Simulation summary

monoclinic Co₄PtNi₈ in No. 12
functional: PBEsol
B_0: 237 GPa

tetragonal Au₂Cu₂SnBi(100) slab in No. 107, film thickness 4.2 Å
functional: r²SCAN
WF: 4.03 eV

monoclinic GaAl₂PSb₂ in No. 8, neutral Sb self-interstitial, 30-atom host supercell
functional: r²SCAN
max. displacement of host atoms: 1.478 Å

hexagonal Au₃Cu(0001) slab in No. 194, film thickness 11.7 Å
functional: SevenNet-l3i5 (machine-learned potential)
surface energy γ: 0.70 J m-2